Calculated properties

Crystal, Symmetry, Theory, Absolute value of eQV_zz/h at the nickel nucleus [MHz], Maximum nickel nuclear quadrupole resonance (NQR) frequency [MHz], Principal EFG component V_zz at the In site [×10²¹ V/m²], Quadrupole asymmetry parameter for indium, Absolute value of eQV_zz/h at the indium nucleus [MHz], Maximum indium nuclear quadrupole resonance (NQR) frequency [MHz]
In₂MgNi, "Cmcm, No. 63", DFT (r2SCAN), 3.14, 1.63, 6.46, 0.50, 121, 19.7